Computed values

With r2SCAN on HSE06 geometries, we obtain for Sr_Hf-Li_i in monoclinic hafnium oxide (#14) (charge 0, spin 1/2, about C1 symmetry, nucleus: O with 1 O at 2.11 Å and 4 Hf at 2.17 to 2.70 Å, with the most spin) (remark: this charge is never the stable one; in a test radical the isotropic part was over 25% off the all-electron value) an isotropic ¹⁷O hyperfine coupling a of -105 MHz and an axial ¹⁷O hyperfine coupling b (A∥ = a + 2b) of -84.8 MHz. With HSE06 ΔSCF on r2SCAN+rVV10 geometries, we obtain for an I atom (bonded to Si) of intact adsorbed SiH2I2 on Si(100)-(2×1), with one NH2 and one H on each dimer, and every NH2 on the same side of the row (coverage 0.85 per nm²) (remark: not checked against measurements; at best metastable, as a reacted form is lower) a core-level I 3d5/2 binding-energy shift (relative to I bonded to Si in gaseous SiH2I2) of -2.41 eV. Calculations on the aqueous In(OH)2(H2O)-NHIn(OH)2(H2O) + F⁻ reaction (In–N cleavage, InN cluster model) (3 further explicit waters, etchant at 1 mol/L, a path on which the metal first binds the new group) with r2SCAN-D4/SMD//B3LYP-D4 (remark: this method missed its lab check; the change with temperature is unreliable; the metal has fewer neighbors than in many solids, so may react far more easily than its film; the metal may hold too few waters; ωB97M-V's barriers on metals are below measured ones; forms with a further bridge, which can be much lower, were left out) yield a log10 of the Eyring rate per bond in s⁻¹ (80 °C, 1 mol/L of etchant) of 3.9. Calculations on an O atom (in C4H10AlO3; bonded to 2 O) of the adsorbed product of the step O-AlEt2* + O3 → O-AlEt(OOOEt)* (earlier: AlEt3 monomer binds at O-H and loses Et as C2H6) on α-cristobalite SiO2(101) surface with 4.9 single silanol groups per nm² (coverage 0.61 per nm²) with r2SCAN on r2SCAN+rVV10 geometries (remark: the product may have lower forms; less sure, as electrons probably drifted into a level that the hole pulls down) yield a Bader charge of O (with the core hole, counting its charge) of 0.02 e and an adsorbate's gain of Bader electrons with the core hole (which overstates the charge transfer) of 0.15. Calculations on GaN (wurtzite), Zn content 16.7% and Hf content 16.7% of cation sites ((0001) film at -2% biaxial strain, one quasi-random Ga32Zn8Hf8N48 cell, uniform polarization reversal through the layered hexagonal structure) with r2SCAN+rVV10 yield a volume per cation site (at the transition state) of 23.21 Å³, a c/a ratio (at the transition state) of 1.646 and a computed band gap (at the transition state) of 1.72 eV. With HSE06 on r2SCAN geometries, we obtain for an O atom (bonded to 3 In; 3.95 Å from the defect) at interstitial H (charge -1; as H on metal; nearest metals Zn at 1.7 Å, In at 1.8 Å, Ga at 2.8 Å, In at 3.3 Å and In at 3.4 Å) in amorphous InGaZnO_x (In/Ga/Zn molar ratio 4/1/1) (remark: such values missed their lab check; a learned potential made the glass; usually not the lowest form at this charge) a quadrupole coupling C_Q of ¹⁷O of 6.22 MHz. Calculations on an O atom (bonded to 2 In, 1 Ga and 1 Zn; 3.06 Å from the defect) at an O vacancy holding one H (charge -1; as H on metal; the missing O was bonded to 2 In and 2 Zn; nearest metals Zn at 1.7 Å, In at 2.2 Å, Zn at 2.3 Å, In at 2.6 Å and Zn at 3.7 Å) in amorphous InGaZnO_x (In/Ga/Zn molar ratio 3/1/1) with LAK on r2SCAN geometries (remark: such values missed their lab check; a learned potential made the glass; it may ionize in a larger cell; metals trap two of the electrons, and in HSE06 such forms are almost never as stable as charge +1) yield a quadrupole coupling C_Q of ¹⁷O of -1.04 MHz. Calculations on Y in place of Ga at the 180° domain wall on (11-20) in wurtzite GaN (the armchair inversion boundary, charge 0, one defect per 114 Å² of wall) with r2SCAN+rVV10 yield a shortest bond of Y (at its best place at the wall) of 2.15 Å, a Bader charge of Y (at its best place at the wall) of 2.00 e, a shortest bond of Y (in its preferred domain) of 2.18 Å and a Bader charge of Y (in its preferred domain) of 2.00 e. Calculations on the band of the up-and-down vibration of H bonded to three Ru (one mode per cell) at the reacting site after the step Me* → CH2* + H* (earlier: Me is adsorbed alone) on uncovered (0001) face of ruthenium (1.0 nm² cell) with r2SCAN+rVV10 (remark: not checked against measurements; the product may have lower forms) yield an infrared intensity (per cell, field normal to the surface) of 0.2 km/mol. With r2SCAN + Landauer transport, we obtain for Mn at the Σ7 (321)[-111] symmetric tilt grain boundary in bcc Mo (substituting for Mo, 5.38 solute atoms per nm²) (remark: this method missed its lab check on pure metals' clean boundaries; the solute changed the boundary's structure; the functionals differ widely on the added resistance; what a magnetic solute adds depends strongly on the functional; the functionals differ on the solute's moment; may not be converged) a specific resistance of one spin channel alone (spin up) of 2.00 fΩ m² and a specific resistance of one spin channel alone (spin down) of 1.96 fΩ m². With HSE06, we obtain for t-phase Hf0.5Zr0.5O2 (space group P42/nmc) with 9.38 cation% Ga and 9.38 cation% P (stress-free, one quasi-random Hf13Zr13Ga3P3O64 cell) (remark: the same calculation in r2SCAN+rVV10 missed its lab check; the tetragonal cell is distorted, and is tetragonal only on average) a mean static permittivity (at fixed strain) of 28.9, a lowest principal static permittivity (at fixed strain) of 22.9, a middle principal static permittivity (at fixed strain) of 24.4 and a highest principal static permittivity (at fixed strain) of 39.3. With HSE06+D3(BJ), we obtain for V_O near the amorphous-Al2O3/SnO(001) interface (3.8 Å into the amorphous Al2O3 from interface 2, at a site bonded to 3 Al) (remark: one site in one model; one charge is only metastable; a nearby site is lower; a lower state of another sort isn't counted; not converged with the cell's size; a lower structure may be missing; this method missed its lab check; includes rebonding) a mass-weighted displacement ΔQ between the charge states (+2/+1) of 19.4 amu^½ Å. Calculations on the Ni_i defect in aluminum nitride (AlN) (charge +1, 1 unpaired electron, no free-carrier scattering, 1e20 defects/cm³) with r2SCAN + T-matrix and Boltzmann transport (remark: this method missed its lab check on dopants that give free carriers; the defect's scattering is probably a little low; leaves out scattering by the defect's spin or reorientation) yield a mean phonon-defect scattering rate (2 THz) of 4.6 ns⁻¹, a mean phonon-defect scattering rate (3 THz) of 190 ns⁻¹, a mean phonon-defect scattering rate (4 THz) of 240 ns⁻¹, a mean phonon-defect scattering rate (6 THz) of 110 ns⁻¹, a mean phonon-defect scattering rate (8 THz) of 120 ns⁻¹ and a mean phonon-defect scattering rate (12 THz) of 90 ns⁻¹. Calculations on the Hf_Ir defect in iridium oxide (IrO2) (#136) (rich limits set by the pure elements or spontaneous vacancies, ignoring other compounds) with r2SCAN (remark: not checked against measurements) yield a solution energy (Ir-rich, Hf from bulk Hf) of -7.37 eV and a solution energy (O-rich, Hf from bulk Hf) of -10.23 eV. With r2SCAN+rVV10, we obtain for the ligand transfer F* + BCl3 → Cl* + BFCl2, which hands Cl to a top La atom (originally bonded to 9 F; already with 2 Cl in place of as many F) on LaF3(0001) surface (1.33 nm² cell) (remark: other bonds change too) a zero-point correction to the adsorption energy before reaction of 0.04 eV and a zero-point correction to the reaction energy (from the separated reactants to the separated products) of 0.03 eV. With LAK on r2SCAN geometries, we obtain for a Zn atom (bonded to 4 O; to 5 O without the defect; 3.40 Å from the defect) at interstitial H (charge -1; as H on metal; nearest metals Zn at 1.6 Å, Zn at 1.8 Å, Zn at 2.2 Å, Zn at 3.3 Å and Zn at 3.3 Å) in a-In-Zn-O (cation ratio In:Zn = 1:5) (remark: such values missed their lab check; a learned potential made the glass; usually not the lowest form at this charge; includes a lasting rearrangement of the glass) a quadrupole coupling C_Q of ⁶⁷Zn of -18.6 MHz. With transition-state theory on r2SCAN+rVV10, we obtain for a single Cu adatom at a close-packed step of Au(100) (remark: this method missed its lab check on barriers) a rate per path of hopping along the step's foot (25 °C) of 1500 s⁻¹, a rate per path of hopping along the step's foot (100 °C) of 120000 s⁻¹, a rate per path of hopping along the step's foot (250 °C) of 1.8e+07 s⁻¹ and a rate per path of hopping along the step's foot (400 °C) of 3e+08 s⁻¹. Calculations on F on O's site next to Ge on Al's site in alpha-Al2O3 (R-3c) (in its lowest form at each charge) with HSE06 (remark: not checked against measurements) yield a lowest principal value of the elastic dipole (positive if it expands the crystal) (charge 0) of 13.8 eV, a middle principal value of the elastic dipole (positive if it expands the crystal) (charge 0) of 20.0 eV and a highest principal value of the elastic dipole (positive if it expands the crystal) (charge 0) of 22.9 eV. With a mean-field microkinetic model on r2SCAN+rVV10//rev-vdW-DF2 (worse than guessing on published processes), we obtain for thermal atomic layer deposition of iridium on the Ir(100) surface from CpIr(η4-C4H6) followed by O3 (doses: 10 Pa for 2 s then 100 Pa for 10 s, with 5 s purges) (remark: this model missed its lab check; depends on steps whose barriers are unknown; the model has no sink for the precursor's carbon, so any that stays limits growth; the window has gaps) a lowest temperature of the ALD window (scanned from 50 to 400 °C) of 75 °C. With HSE06, we obtain for the Ca_Ga defect in beta-gallium oxide (on the Ga site with 6 O neighbours at a mean 2.00 Å, net spin 2 μB at charge +1 and 1 μB at charge 0, in a metastable form at charge 0) a mass-weighted displacement ΔQ between the charge states (+1/0) of 2.66 amu^½ Å and a largest displacement of an atom between the charge states (+1/0) of 0.21 Å. With HSE06, we obtain for Ag on Ti's site in tetragonal SrTiO3 (I4/mcm) (charge -1, spin 1, about C1 symmetry, nucleus: O with 1 Ti at 1.84 Å, 1 Ag at 2.09 Å and 3 Sr at 2.57 to 2.77 Å, 2.09 Å from the atom with the most spin, mean of 3 alike) (remark: some of the distortion may be the host's own) an isotropic ¹⁷O hyperfine coupling a of -39.8 MHz, an axial ¹⁷O hyperfine coupling b (A∥ = a + 2b) of -12.5 MHz, a quadrupole coupling eQVzz/h of ¹⁷O of -3.89 MHz, a field-gradient asymmetry η of 0.06, a net spin on the atom (in its Voronoi cell) of 0.145 electrons and a net s spin on the atom (in its PAW sphere) of 0.010 electrons. With binary-encounter-Bethe (BEB) theory on G0W0 levels//ωB97X-D3(BJ), we obtain for gaseous Ga(C5Me5)Me (name: methyl(pentamethylcyclopentadienyl)gallium) (remark: not checked against measurements) an electron energy at the peak of the ionization cross section of 70 eV. Calculations on the transformation of Sn(OH)(CH3)2(OSn(OH)2(CH3)) into Sn(OH)(CH3)2(OP(O)(OH)2) by aqueous H3PO4 with release of Sn(OH)3(CH3) (undissociated molecules at 1 mol/L in pure water, no explicit solvent) with DLPNO-CCSD(T)/CBS//B3LYP-D4 plus ωB97M-V/SMD solvation (remark: checked against only a few measurements) yield a Gibbs energy of reaction at 25 °C of -40.5 kJ/mol. With r2SCAN+rVV10 on rev-vdW-DF2 geometries, we obtain for an ordered monolayer of the alkyne C12H5F17 (R-C≡CH → RCC* + ½ H2, R = 1H,1H,2H,2H-perfluorodecyl) on clean Co(0001) single-crystal surface (3.17 molecules per nm², 1 per cell) (remark: not checked against measurements) a reaction energy per molecule (from the uncoated surface and the gas, negative if favourable) of -3.06 eV and a work function of the uncoated surface of 5.11 eV. With r2SCAN+rVV10, we obtain for the P21/c monoclinic phase of ZrO2 with C dopants at 1.56% of anion sites and charge-neutralizing O vacancies at 1.56% of sites (stress-free, Zr32CO62 cell) (remark: not checked against measurements) a shortest edge of the pseudocubic cell of 5.145 Å, a middle edge of the pseudocubic cell of 5.223 Å and a longest edge of the pseudocubic cell of 5.318 Å. With PBEsol on r2SCAN geometries, we obtain for vacancy-mediated chromium diffusion in Al3Ni2 (#164) (on Ni's site, paired with a vacancy of Ni) (remark: the same calculation in r2SCAN missed its lab check; an upper bound) an activation energy of diffusion at a fixed vacancy concentration of 2.01 eV. Calculations on the Ru_La defect in rhombohedral lanthanum aluminate with G0W0 from r2SCAN + r2SCAN relaxation energies (remark: less sure for a partly filled d or f shell; r2SCAN misplaces the host's 4f levels; the host's gap may be too narrow; not converged with the cell's size; not checked against measurements) yield a transition level above valence band (+3/+1) of 1.02 eV, a transition level above valence band (+1/0) of 2.04 eV and a transition level above valence band (0/-1) of 2.98 eV. With PBEsol on rescaled r2SCAN geometries, we obtain for the O-O pair (interstitial O) in aluminum (Al) (#225) (108-site supercell, 3.35 Å apart, sharing no host neighbours, each O beside 4 Al) (remark: not checked against measurements; may not be converged with the k-mesh) a binding energy (positive if they attract) of 0.028 eV. Calculations on an O atom (neighbours Ga at 1.93 Å (which has 5 O), In at 2.05 Å (5 O), In at 2.15 Å (5 O); 2.51 Å from the defect) at an O vacancy with one H 2.5 Å away (charge -1; as H on metal; the missing O was bonded to 2 In, 1 Ga and 1 Zn; the metals nearest to the vacant site are In at 1.6 Å, Ga at 1.7 Å, Zn at 2.3 Å, In at 2.6 Å and In at 3.5 Å) in amorphous InGaZnO_x (In/Ga/Zn molar ratio 2/3/1) with LAK on r2SCAN geometries (remark: such values missed their lab check; a learned potential made the glass; metals trap two of the electrons, and in HSE06 such forms are almost never as stable as charge +1) yield a quadrupole coupling C_Q of ¹⁷O of 5.14 MHz and a field-gradient asymmetry η of 0.21. Calculations on gaseous BHEt (name: ethylhydridoboron) with binary-encounter-Bethe (BEB) theory on G0W0 levels//ωB97X-D3(BJ) (remark: not checked against measurements) yield an electron-impact ionization rate coefficient (Maxwellian electrons, kT = 2 eV) of 3.3e-16 m³/s, an electron-impact ionization rate coefficient (Maxwellian electrons, kT = 3 eV) of 2.2e-15 m³/s, an electron-impact ionization rate coefficient (Maxwellian electrons, kT = 5 eV) of 1.3e-14 m³/s and an electron-impact ionization rate coefficient (Maxwellian electrons, kT = 10 eV) of 6.3e-14 m³/s. Calculations on an O vacancy holding one H (charge 0; as H on metal; the missing O was bonded to 1 Ga and 2 Zn; nearest metals Zn at 1.8 Å, Zn at 2.1 Å, Zn at 2.7 Å, Ga at 2.7 Å and Zn at 2.8 Å) in a-Ga-Zn-O (cation ratio Ga:Zn = 1:5) with LAK on r2SCAN geometries (remark: not checked against measurements; a learned potential made the glass; this form is never the stable one in HSE06) yield a standard deviation of the whole ESR pattern from In, Ga and H hyperfine splittings of 32.6 mT, a standard deviation of the whole ESR pattern from In, Ga and H hyperfine splittings (without the nucleus that adds most) of 1.2 mT and a participation ratio of the spin (as a share of a cell of about 150 atoms) of 0.054. Calculations on an O atom (bonded to 4 Zn; 2.97 Å from the defect) at an O vacancy holding one H (charge +1; as H on metal; the missing O was bonded to 4 Zn; nearest metals Zn at 1.9 Å, Zn at 2.0 Å, Zn at 2.1 Å, Zn at 2.7 Å and Zn at 3.4 Å) in amorphous In-Zn oxide (In:Zn = 1:3) with r2SCAN (remark: not checked against measurements; a learned potential made the glass; without the cell's charged background, about 0.2 eV higher per unit of positive charge; with the core hole its sign may differ) yield an initial-state O 1s binding-energy shift (relative to its element's mean in the defect-free film) of 0.29 eV and an initial-state O 1s binding-energy shift (relative to the same atom without the defect) of 0.43 eV.